Compound & Space group & System & Theory & Remark & Result \\
\hline
orthorhombic Pd$_{2}$Au & Immm & - & LDA+SOC & - & electronic density of states near the Fermi level (within about 0.2 eV) 1.381 states/eV per atom; average v$_{F}$ 2.785 10⁵ m/s \\
rhombohedral PbGe$_{4}$ & R3m & - & DFT-PBEsol & - & electronic density of states near the Fermi level (within about 0.2 eV) 0.116 states/eV per atom; Voigt–Reuss–Hill shear modulus 28.77 GPa; Hill Young's modulus E$_{H}$ 73.22 GPa; elastic modulus C$_{11}$ 94.36 GPa; elastic modulus C$_{12}$ 33.11 GPa; elastic modulus C$_{13}$ 31.31 GPa \\
hexagonal YTi$_{3}$ & P6$_{3}$/mmc & constrained to the YZr$_{3}$ lattice & AM05 & - & electronic density of states near the Fermi level (within about 0.2 eV) 1.788 states/eV per atom \\
tetragonal ZnNi$_{2}$Ga & P4/mmm & - & DFT-PBEsol & - & electronic density of states near the Fermi level (within about 0.2 eV) 0.535 states/eV per atom; average v$_{F}$ 4.754 10⁵ m/s; Voigt–Reuss–Hill shear modulus 62.11 GPa; Hill Young's modulus E$_{H}$ 166.7 GPa; elastic modulus C$_{11}$ 255.3 GPa; elastic modulus C$_{12}$ 107.8 GPa \\
hexagonal tantalum diboride & - & [11-20] axis strained uniaxially by -3% & DFT-HSE06 & - & electronic density of states near the Fermi level (within about 0.2 eV) 0.281 states/eV per atom; average v$_{F}$ 10.37 10⁵ m/s; strain energy per atom 15.65 meV atom⁻¹; σ (uniaxial, tension positive) -18.83 GPa \\
SnGeP2 & I-42d & - & DFT (LDA) & - & electronic density of states near the Fermi level (within about 0.2 eV) 0.256 states/eV per atom \\
hexagonal Ta$_{2}$BP & P6$_{3}$/mmc & - & DFT-HSE06 & - & electronic density of states near the Fermi level (within about 0.2 eV) 0.166 states/eV per atom; Voigt–Reuss–Hill shear modulus 170.5 GPa; Hill Young's modulus E$_{H}$ 413.6 GPa; elastic modulus C$_{11}$ 402.1 GPa; elastic modulus C$_{12}$ 128.8 GPa; elastic modulus C$_{13}$ 161.2 GPa \\
tetragonal CaCu$_{2}$P$_{4}$ & I4/mmm & - & DFT-r2SCAN & - & electronic density of states near the Fermi level (within about 0.2 eV) 0.308 states/eV per atom \\
orthorhombic Hf$_{2}$Ti$_{2}$CN$_{3}$ & Pmmm & constrained to the Hf$_{2}$Zr$_{2}$CN$_{3}$ lattice & DFT (LDA) & - & electronic density of states near the Fermi level (within about 0.2 eV) 0.386 states/eV per atom \\
tetragonal HfCoCuSi$_{2}$ & I-4m2 & constrained to the HfRhCuSi$_{2}$ lattice & DFT-HSE06 & - & electronic density of states near the Fermi level (within about 0.2 eV) 0.465 states/eV per atom \\
Pb2Ge3C & Imm2 & on the lattice of Sn2Ge3C & DFT (LDA) & doubtful & electronic density of states near the Fermi level (within about 0.2 eV) 0.134 states/eV per atom \\
rhombohedral V$_{3}$IrGeSi$_{3}$ & R3 & - & r2SCAN+rVV10 & - & electronic density of states near the Fermi level (within about 0.2 eV) 0.620 states/eV per atom \\
orthorhombic Ti$_{2}$SiGe & Cmmm & - & WC & - & electronic density of states near the Fermi level (within about 0.2 eV) 0.623 states/eV per atom \\
hexagonal YNi$_{3}$Cu$_{2}$ & P6/mmm & (0001) in-plane biaxial strain of +1.5% & HSE12s+SOC & - & electronic density of states near the Fermi level (within about 0.2 eV) 0.415 states/eV per atom; strain energy per atom 4.295 meV atom⁻¹; avg. in-plane stress (+ = tension) 3.266 GPa \\
MoPt2-type VNi$_{2}$ & - & [001] axis strained uniaxially by +2% & r2SCAN+rVV10 & - & electronic density of states near the Fermi level (within about 0.2 eV) 0.806 states/eV per atom; average v$_{F}$ 3.590 10⁵ m/s; strain energy per atom 3.637 meV atom⁻¹; σ (uniaxial, tension positive) 5.201 GPa \\
Sc3SnO & Pm-3m & - & DFT-HSE06 & - & electronic density of states near the Fermi level (within about 0.2 eV) 0.856 states/eV per atom \\
rhombohedral RhCu$_{5}$ & R32 & - & DFT-r2SCAN & - & electronic density of states near the Fermi level (within about 0.2 eV) 0.430 states/eV per atom; direction-averaged Drude plasma frequency 4.865 eV; ω$_{p}$ (basal plane) 5.007 eV; ħω_p,c 4.570 eV; ρ$_{0λ}$ averaged over transport directions 10.80 10⁻¹⁶ Ω m²; product of resistivity and electron mean free path in the ab plane 10.52 10⁻¹⁶ Ω m² \\
tetragonal Y$_{2}$PtO$_{2}$ & I4/mmm & - & MS2 & doubtful & electronic density of states near the Fermi level (within about 0.2 eV) 0.011 states/eV per atom \\
Hf3TaN4 & Pmm2 & +1.5% uniaxial strain along [100] & DFT-PBEsol & - & electronic density of states near the Fermi level (within about 0.2 eV) 0.305 states/eV per atom; strain energy per atom 3.828 meV atom⁻¹; σ (uniaxial, tension positive) 7.297 GPa \\
InAu2Sb & R-3m & - & HSEsol & - & electronic density of states near the Fermi level (within about 0.2 eV) 0.376 states/eV per atom; average v$_{F}$ 12.60 10⁵ m/s \\
cubic Mg$_{6}$Si$_{2}$N & Fm-3m & - & DFT-HSE06 & - & electronic density of states near the Fermi level (within about 0.2 eV) 0.324 states/eV per atom \\
cubic MnPd$_{7}$ & Fm-3m & constrained to the MnFe$_{7}$ lattice & DFT (LDA) & - & electronic density of states near the Fermi level (within about 0.2 eV) 1.278 states/eV per atom; electron spin polarization in an energy window around E$_{F}$ 5.50 %; maximum local spin moment 3.417 μ_B \\
trigonal Pt$_{2}$SSe$_{2}$Te & P3m1 & - & DFT-r2SCAN & - & electronic density of states near the Fermi level (within about 0.2 eV) 0.236 states/eV per atom \\
Ni2TaAl3 & Cmmm & on the lattice of Ti2TaAl3 & DFT-r2SCAN & - & electronic density of states near the Fermi level (within about 0.2 eV) 0.593 states/eV per atom \\